Calculated properties

ordered ZrSi<sub>0.5</sub>Ge<sub>0.5</sub>Te<sub>0.5</sub>Se<sub>0.5</sub> (No. 25)
functional: SG4
remark: doubtful: it relaxed to a cell whose proportions differ from the given one's by over 8%
mixing enthalpy with respect to P4mm Zr<sub>2</sub>Si<sub>2</sub>TeSe and P4mm Zr<sub>2</sub>Ge<sub>2</sub>TeSe: 4.331 meV per atom